{"formula": "Al2GaN3", "sg": "P3m1, no. 156", "case": "(0001) biaxial strain, ε = -1%", "xc": "DFT-r2SCAN", "lowest optical phonon at the zone centre (negative if imaginary) [cm⁻¹]": 149.5, "mean lattice thermal conductivity at 300 K [W/(m K)]": 154.2, "lattice thermal conductivity across the c axis at 300 K [W/(m K)]": 186.0, "lattice thermal conductivity along the c axis at 300 K [W/(m K)]": 90.73, "mean lattice thermal conductivity at 300 K with a single isotope of each element [W/(m K)]": 163.8}
{"formula": "MnFeZn4", "sg": "P4/mmm", "xc": "DFT-r2SCAN", "lowest optical phonon at the zone centre (negative if imaginary) [cm⁻¹]": 86.24}